First-principles data

PBEsol run on V2Se5 (I4/mmm), pressure: 6 GPa finished: density of states within about 0.2 eV of the Fermi level = 0.728 states/eV per atom